Simulation summary

[r²SCAN+rVV10] Y6AlBi2 (P-62m): bulk modulus = 60 GPa